{"formula": "Ba2Rh2Ga", "sg": "R-3m", "xc": "r²SCAN+SOC", "enthalpy of formation [eV/atom]": -0.5}
{"formula": "Cd3HgSe2STe", "sg": "Cm", "xc": "DFT (PBEsol)", "enthalpy of formation [eV/atom]": -0.4}